Computed values

Compound	Symmetry	Case	Functional	Remark	Isotropic ¹⁷O HFCC [MHz]	A_dip(¹⁷O) (A∥ = A_iso + 2A_dip) [MHz]	C_Q(¹⁷O) [MHz]	Asymmetry parameter η	∫(ρ↑ − ρ↓) dV over the atom's Voronoi cell [electrons]	Site-projected net spin of s character (PAW sphere) [electrons]
HfO2	Pca21	C on O's site next to La on Hf's site, charge 0, spin 1/2, on the O site with 4 Hf at a mean 2.18 Å, about C1 symmetry, nucleus: O with 3 Hf at 2.01 to 2.22 Å, 2.81 Å from the atom with the most spin	hybrid DFT (HSE06)	the electron may be partly the host's own	-7.78	-3.77	1.91	0.41	0.027	0.001